Calculated properties

compound, space group, case, functional, result, measured
hexagonal AlBN2, "P-6m2, no. 187", cell parameters taken from GaBN2, r2SCAN+rVV10, mean nearest-neighbor separation 1.655 angstrom; mean bond length between the Al site and its 3 nearest neighbours 1.655 angstrom, -
CrPb2Te6W, -, atomically thin sheet, PBEsol, net spin moment 0.24 μB/atom, -
tetragonal Bi2O6RuV, "P4/mmm, no. 123", P = 8 GPa, PBEsol, lattice parameter a 5.384 angstrom; length of lattice vector c 3.922 angstrom; crystal density 9.727 g/cm³; mean nearest-neighbor separation 2.058 angstrom; shortest Bi–neighbor distance in the first coordination shell 2.692 angstrom; distance from bismuth to the furthest atom in its first coordination sphere 2.733 angstrom, -
trigonal LaLu2O6Ti, "P3m1, no. 156", -, PBE, crystal density 8.087 g/cm³; mean nearest-neighbor separation 2.206 angstrom; lattice parameter a 3.627 angstrom; length of lattice vector c 11.40 angstrom; mean bond length between the Ti site and its 4 nearest neighbours 2.092 angstrom, -
orthorhombic stannic oxide, "Pbca, no. 61", -, PBE, theoretical energy gap 1.09 eV, SnO2 (P42/mnm): band gap = 3.7 eV (n-type)
monoclinic AsCl4N2P, "Cm, no. 8", +3% axial strain in the [010] direction, PBE+D3(BJ), strain energy 0.480 meV/atom; axial stress under uniaxial loading (tensile positive) 0.331 GPa, -
tetragonal Ge2HfO8Zr, "I-4, no. 82", -, PBEsol, atomic volume 10.3 Å³/atom, -
WMo, Cmme, +0.8% biaxial strain in the (001) plane, SevenNet-0 (machine-learned potential), "strain energy 0.990 meV/atom; average in-plane normal stress (+ tensile, − compressive) 1.144 GPa", -